Calculated properties

Crystal & Space group & Case & Theory & Remark & Result \\
\hline
m-phase HfO2(001) on an amorphous SiO2 layer & - & Hf atom (bonded to 6 O at 1.94 to 2.58 Å; 2.3 Å from the defect's centre; 1.0 Å into the monoclinic HfO2 from the interface) at an O vacancy (charge 0; 2.6 Å into the monoclinic HfO2 from the interface) in a stack & PBEsol ΔSCF on HSE06 geometries & atoms' shifts narrowly missed their lab check; one small model of the interface; the frozen core made Hf's shifts 21% too large in test molecules & Hf 4f binding energy shift with respect to the same atom without the defect -0.40 eV; initial-state contribution to the Hf 4f core-level shift relative to the same atom without the defect -0.03 eV; Hf 4f chemical shift due to final-state effects, relative to the same atom in the defect-free system -0.37 eV \\
TiN(001)/m-HfO2(010)/TiN(001) stack with 7.5 extra O atoms per nm² & - & Hf atom (bonded to 1 F at 2.02 Å and 5 O at 2.02 to 2.19 Å; bonded to the added F; 3.1 Å into the monoclinic HfO2(010) from the electrode's outer plane) at F on O's site (1.6 Å into the monoclinic HfO2(010) from the electrode's outer plane) in a stack & LAK ΔSCF on r2SCAN geometries & atoms' shifts narrowly missed their lab check; one small model of the interface; the frozen core made Hf's shifts 21% too large in test molecules & Hf 4f binding energy shift with respect to the same atom without the defect 0.45 eV \\
monoclinic HfO2 & P21/c & N on O's site next to interstitial H, charge +2, on the O site with 3 Hf at 2.04 to 2.14 Å, atom: Hf with 6 O at 2.08 to 2.21 Å and 1 N at 2.27 Å, 2.3 Å from the defect & PBEsol ΔSCF on r2SCAN geometries & such values missed their lab check, which had only other elements; the frozen core may make Hf's shifts 10 to 20% too large & Hf 4f XPS chemical shift relative to the defect-free host 0.37 eV \\